DFT results

Compound; Space group; Case; Theory; Remark; Result; observed
ordered CdSe0.125Te0.875; P-42m; -; r²SCAN; -; formation energy per atom -0.6 eV atom⁻¹; -
AlVO4; P2/c; -; TASK; -; electron band mass 2.39 m_e; -
hexagonal cadmium selenide; -; uniaxial [1-100] strain of +2%; HSE; -; calculated smallest direct gap 1.507 eV; unstrained CdSe (hexagonal, P63mc): band gap = 1.7 eV
wurtzite AlSb; P63mc; -; MVS; -; calculated E_g 1.8 eV; AlSb (cubic, F-43m): band gap = 1.62 eV (298 K)
CsNa2InCl6; R3; -; HISS; -; "calculated smallest direct gap 5.923 eV; G_H 6.22 GPa; Young's modulus (Voigt–Reuss–Hill average) 16.39 GPa; elastic stiffness coefficient c11 23.84 GPa; elastic stiffness coefficient c12 11.17 GPa; elastic stiffness coefficient c13 9.51 GPa"; -
TiRh2; P2/m; -; HSE; -; calculated E_g 0.0 eV; -
Ti2In; P63/mmc; -; PET-OMAD-S (machine-learned potential); -; "elastic stiffness coefficient c44 45.24 GPa; ν_VRH 0.303; longitudinal wave velocity of the polycrystalline aggregate 5.089 km/s; polycrystalline transverse sound velocity 2.704 km/s; elastic-constant Debye temperature T_D 343.7 K"; -
Hf2Ge; I4/mcm; +1.5% [001]/[110] shear strain; HSE; -; "electronic DOS in a window of about ±0.2 eV centered on the Fermi energy 0.338 states/eV per atom; E_strained − E_unstrained 1.388 meV per atom; tangential stress 1.607 GPa"; -
InGa2BAs4; R3m; -2.4% equibiaxial strain in (0001); GFN1-xTB (tight binding); -; "E_strained − E_unstrained 9.692 meV per atom; average in-plane stress (σ_xx + σ_yy)/2 (tensile > 0) -3.141 GPa"; -
Pb4S7O; P1; -; rev-vdW-DF2; doubtful: it includes the strain energy of another functional's geometry; formation energy per atom -0.5 eV atom⁻¹; -
TiAg2In; F-43m; in the unit cell of ZrAg2In; r²SCAN; -; "dimensionless electron–phonon coupling λ_el-ph 0.607; conduction-electron mean free path at 300 K 3.255 nm"; -
BeHg3S4; P-43m; -; r2SCAN+SOC; -; volume 22 Å³ per atom; -